DFT results

WAlO₄ in Pmmm | PET-MAD-S 1.6 (machine-learned potential) | energy relative to the P21/c order: 111.7 meV/atom